DFT results

In-Ga-O in the amorphous phase (In:Ga at. ratio 1:2), O atom (bonded to 2 In and 1 Ga; 3.75 Å from the defect) at an O vacancy holding one H (charge +1; as H on metal; the missing O was bonded to 2 Ga; nearest metals Ga at 1.8 Å, Ga at 2.0 Å, Ga at 2.7 Å, In at 3.3 Å and In at 3.6 Å) by r²SCAN (remark: not checked against measurements; a learned potential made the glass; without the cell's charged background, about 0.2 eV higher per unit of positive charge; with the core hole its sign may differ) → initial-state O 1s binding-energy shift (relative to its element's mean in the defect-free film) -0.15 eV, initial-state O 1s binding-energy shift (relative to the same atom without the defect) 0.02 eV
Co(CH2CHCH)(CO)3(ads) → Co(CO)3(ads) + CH2CHCH(ads) on mixed-terminated (Co/Si) CoSi2(110) by rev-vdW-DF2 (remark: further bonds break past the saddle) → Co-C distance in the transition state (breaking bond) 2.51 Å, magnitude of the transition state's imaginary frequency (rigid slab) 76 cm-1, net Bader charge on the adsorbate in the transition state -1.57 e, zero-point correction to the forward barrier -0.04 eV
2H-MoTe2 (P63/mmc) substitutionally doped with titanium to 5.4×10²⁰ cm⁻³ (4.17% of the molybdenum sites), bulk layered, fixed cell of the undoped crystal (r2SCAN+rVV10), periodic neutral dopants, C2v site, SOC excluded by r²SCAN on r²SCAN+rVV10 geometries (remark: not checked against measurements; another form is close in energy, and other methods may prefer it; its carriers are neither clearly free nor bound) → magnetic moment per dopant 1.98 μB, magnetic moment on Ti 0.18 μB, magnetic moment on Ti's neighbors -0.04 μB
Pb adatom on single-layer 1T-PtS2 by transition-state theory on PBEsol with r²SCAN+rVV10's prefactor (remark: the same calculation in r2SCAN+rVV10 missed its lab check on barriers; only a scale, as the barrier is under 3 kT) → rate per path of hopping in the easiest direction (25 °C) 1.4e+11 s⁻¹, rate per path of hopping in the easiest direction (100 °C) 2.4e+11 s⁻¹, rate per path of hopping in the easiest direction (250 °C) 4.2e+11 s⁻¹, rate per path of hopping in the easiest direction (400 °C) 5.8e+11 s⁻¹
BN [F-43m], vanadium (V, which isn't a vacancy) on B's site, net spin 0 μB at charge +2 and 1 μB at charge +1 by HISS (remark: such values missed their lab check) → vertical emission energy if radiative (electron capture at charge +2) 5.76 eV, vertical photoionization energy (hole release from charge +2) 0.89 eV
paraguanajuatite (Bi2Se3), Au interstitial by HSE06 + a hydrogenic model with r²SCAN's band mass (remark: a lower state may be missing; spin-orbit coupling matters here, and is left out; less sure for a partly filled d or f shell; this method missed its lab check) → transition level above valence band (+1/0) 0.84 eV, transition level below conduction band (+1/0) 0.00 eV
monoclinic HfO2 [P2_1/c], Sn substituting for Hf adjacent to C substituting for O, 4-coordinate O site, mean O–Hf bond length 2.20 Å, spin-only moments 1 μB (charge -1) and 0 μB (charge -2) by r²SCAN + one-dimensional multiphonon theory with HSE06 coupling (remark: one charge is never the lowest (negative U); the host also self-traps holes; from an extrapolated curve; other routes probably dominate; such values missed their lab check badly, and real capture can be far faster) → direct multiphonon capture cross-section at 300 K (hole capture at charge -2) 2.9e-20 cm²
amorphous InGaZnO4 with a low mass density of 4.75 g cm⁻³, In atom (neighbours O at 2.05, 2.12 and 2.15 Å; nearest metal Zn at 3.04 Å; 3.51 Å from the defect) with the most spin in its sphere at an O vacancy holding one H (charge 0; as H on metal; the missing O was bonded to 1 Ga and 2 Zn; nearest metals Ga at 1.7 Å, Zn at 2.8 Å, Zn at 2.8 Å, In at 3.0 Å and In at 3.6 Å) by HSE06 on r²SCAN geometries (remark: not checked against measurements; a learned potential made the glass; this method's Ga and In couplings were 30 to 70% too small in two measured radicals; the isotropic part lacks core polarization; this form is never the stable one in HSE06) → isotropic ¹¹⁵In hyperfine coupling 7035 MHz, principal ¹¹⁵In hyperfine value (smallest in size) 6920 MHz, principal ¹¹⁵In hyperfine value (middle in size) 6925 MHz, principal ¹¹⁵In hyperfine value (largest in size) 7261 MHz
otherwise clean Si0.5Ge0.5(001)(2×1) of an unrelaxed epilayer lattice-locked to silicon, −2.0% biaxial strain, reaction SbH* → Sb* + H* (decomposition of an adsorbed fragment; the group's H moves to a surface Ge atom that is bonded to its site) bridging neighbouring atoms of two dimers in one row (Si and Si), in-plane supercell area 2.36 nm² by r²SCAN+rVV10 (remark: not checked against measurements; one random arrangement of the alloy; the reference surface relaxed to a lower form) → reaction energy -0.14 eV, reaction energy (to the product, at the best site found) -0.34 eV
clean Mo(110), band of the antisymmetric C-H stretch of CH3 bonded to Al and Mo (one mode per cell) at the reacting site after the step AlMe3 → AlMe2* + Me*, 1.1 nm² per periodic cell by rev-vdW-DF2 (remark: such values missed their lab check in r2SCAN+rVV10; the product may have lower forms) → harmonic wavenumber 2998 cm-1
Ge(OH)3-OSiH3 + H3O⁺ acid hydrolysis reaction (aqueous, Ge-O cleavage, SiGe oxide cluster model), 6 extra explicit H2O, [etchant] = 1 M, associative pathway by PBE0-D3(BJ)/SMD//B3LYP-D4 (remark: this method missed its lab check; probably too high, as the hydronium must stay beside the bond) → Gibbs energy of the reactant complex relative to the separated reactants (25 °C) 14.8 kJ/mol, Gibbs energy of the first transition state relative to the separated reactants (Ge-O forms, 25 °C) 38.5 kJ/mol, Gibbs energy of the first intermediate relative to the separated reactants (adduct, 25 °C) 40.1 kJ/mol, Gibbs energy of the second intermediate relative to the separated reactants (adduct, 25 °C) 45.1 kJ/mol, Gibbs energy of the third transition state relative to the separated reactants (Ge-O breaks and 2 H transfers, 25 °C) 48.7 kJ/mol, Gibbs energy of the product complex relative to the separated reactants (25 °C) 19.7 kJ/mol
vitreous WO3, reaction W-O + HBr → W-Br + H-O of one molecule with one W-O bond, a single typical 1.91 Å bond between the attacked W (bound to 5 O) and the leaving O (bound to 2 W, bond angle 108°) by PBE0-D3(BJ) on r²SCAN+rVV10 geometries (remark: the same calculation in r2SCAN+rVV10 missed its lab check on reaction energies; a learned potential made the glass; its cells are open ones, with large voids; the search is unsure in glasses with a metal; the attacked bond doesn't fully break) → reaction energy (from the free gas and the empty glass, negative if favourable) -0.30 eV
amorphous In-Ga-Zn-O (In:Ga:Zn = 2:1:3), O atom (bonded to 1 In, 1 Ga and 2 Zn; 3.69 Å from the defect) at an O vacancy holding two H (charge +2; as one H on metal and a hydroxyl; the missing O was bonded to 4 In; nearest metals In at 2.2 Å, In at 2.2 Å, In at 2.5 Å, Zn at 3.0 Å and In at 3.1 Å) by LAK on r²SCAN geometries (remark: such values missed their lab check; a learned potential made the glass; includes a lasting rearrangement of the glass) → quadrupole coupling C_Q of ¹⁷O 1.36 MHz
amorphous In-Ga-Zn oxide (In:Ga:Zn = 2:3:1), In atom (with a share of the trapped electrons; neighbours O at 2.08, 2.16, 2.16 and 2.51 Å; nearest metal Ga at 2.71 Å; 1.9 Å from the defect) at an O vacancy (charge 0; the missing O was bonded to 2 In and 2 Ga; nearest metals In at 1.9 Å, Ga at 1.9 Å, Ga at 2.4 Å, In at 2.4 Å and In at 3.6 Å) by r²SCAN (remark: not checked against measurements; a learned potential made the glass; with the core hole its sign may differ) → initial-state In 1s binding-energy shift (relative to its element's mean in the defect-free film) 0.03 eV, initial-state In 1s binding-energy shift (relative to the same atom without the defect) -0.08 eV
AlSb (F-43m) with Si on 6.25% of the Sb sites (1.1×10²¹ cm⁻³), periodic array of neutral dopants, at the undoped r2SCAN+rVV10 lattice, no spin-orbit coupling by HSE06 on r²SCAN geometries (remark: this method missed its lab check) → calculated change in the band gap (undoped host with as many holes in jellium) 0.010 eV, optical effective mass (undoped host with as many holes in jellium) 0.437 m_e, unscreened plasma energy (undoped host with as many holes in jellium) 1.84 eV
zinc-blende GaP [F-43m], Mg on Ga's site next to Mg on Ga's site, charge -1, spin 1/2, about C2v symmetry, nucleus: Mg with 4 P at 2.45 to 2.49 Å, part of the defect, 2.49 Å from the atom with the most spin, mean of 2 alike by HSE06 (remark: probably depends on the cell's size) → quadrupole coupling eQVzz/h of ²⁵Mg 6.12 MHz, field-gradient asymmetry η 0.24, net spin on the atom (in its Voronoi cell) 0.030 electrons, net s spin on the atom (in its PAW sphere) -0.001 electrons, net p spin on the atom (in its PAW sphere) 0.005 electrons, net d spin on the atom (in its PAW sphere) 0.003 electrons